Simulation summary

BiInRb2BrCl5 [P1]; HSE06 hybrid DFT; max. Γ phonon freq. (computed cell): 235.4 cm⁻¹; mixing energy relative to Rb2InBiCl6 and Rb2InBiBr6 in the R3 structure: -0.395 meV/atom
ZnAlAsS [R3m]; GGA-PBEsol (remark: without LO-TO splitting); highest optical phonon frequency at Γ: 407 cm⁻¹